Computed values

PBE0-D3(BJ)//ωB97X-D3(BJ) gives the gas-phase reaction Hf(N(CH3)2)3Cp + cyclo[NHSiH2NHSiH2] → Hf(cyclo[NSiH2NHSiH2])(N(CH3)2)3 + CpH (second reactant: a molecular model of a silazane ring of two Si; surface modeled: silicon nitride) (remark: not checked against measurements; a structure keeps a stray imaginary mode) an activation enthalpy ΔH‡ at 298 K for the singlet pathway from isolated reactants of 81.6 kJ/mol.
optB88-vdW//r2SCAN+rVV10 predicts that the reaction aniline → NHPh* + H* (by N-H scission, opening one of the surface's Si-Si bonds) on Si(100)-(2×1), with one NH2 and one H on each dimer, and every NH2 on the same side of the row (1.18 nm² cell) (remark: r2SCAN+rVV10 missed its lab check on barriers; the saddle covers only part of the step) has an activation energy from the adsorbed state of 1.21 eV and a saddle-point energy relative to the isolated reactants of 0.45 eV.
HISS gives interstitial H in non-crystalline Ga2O3 (180-atom supercell, sample 5, EF at the CBM, referenced to ½H2) (remark: a learned potential made the glass; not checked against measurements) an E_form (q = +1, most stable site) of 0.15 eV and a lowest formation energy over sites at charge -1, considering only hydride configurations at -1 of -0.66 eV.
PBE0-D3(BJ)/SMD//B3LYP-D4 gives the aqueous cleavage of the Ge-Ge bond of Ge(GeH3)F2-GeH3 (a cluster model of germanium) by F⁻ (3 further explicit waters, etchant at 1 mol/L, associative path) (remark: this method missed its lab check; B3LYP-D4 and ωB97M-V disagree, so the saddle may be misplaced; ωB97M-V's barriers for Ge and SiGe are far above those from measured etch rates) a Gibbs free energy barrier at 25 °C (largest rise from the reactants or any preceding minimum) of 132.5 kJ/mol and a base-10 logarithm of the per-bond Eyring rate in s⁻¹ at 25 °C and an etchant concentration of 1 mol L⁻¹ of -10.4.